Simulation summary

Crystal	Case	Theory	Remark	Result
bare NiAl(110) surface	surface Ni atom (bonded to 6 Al and 4 Ni, and to Ti of the adsorbate; 0.1 Å below the adsorbate-free surface's top heavy atom) beside reacted TiI4 (split into I3Ti (on Ni) and I (on Al and Ni)), coverage = 1.08/nm2	RPBE ΔSCF on r²SCAN+rVV10 geometries	its lab check passed, but had no case like this; other products may be lower	Ni 2p3/2 XPS peak position on a Fermi-referenced binding-energy scale calibrated with one measured line 853.28 eV; EB(Ni 2p3/2) − EB(substrate Ni 2p3/2) 0.41 eV
pristine (010) facet of Pnma NiSi (smallest lattice constant b)	surface Ni atom (bonded to H and 4 Si, and to Si of the adsorbate; 0.1 Å below the adsorbate-free surface's top heavy atom) beside reacted SiH2 (split into SiH (on Ni and Si) and H (on Ni)), coverage = 0.89/nm2	RPBE ΔSCF on r²SCAN+rVV10 geometries	its lab check passed, but had no case like this; the thin slab distorts; the surface is metastable, as it has a lower form; its calibration, in a metal, may not carry over; other products may be lower	Ni 2p3/2 XPS peak position on a Fermi-referenced binding-energy scale calibrated with one measured line 853.00 eV